compound & theory & remark & dissociation energy at 0 K [eV] \\
\hline
gas-phase Al–H bond cleavage in AlH⁻ yielding Al⁻ + H & ωB97M-V//ωB97X-D3(BJ) & not checked against measurements; more diffuse functions might bind the anion more & 2.85 \\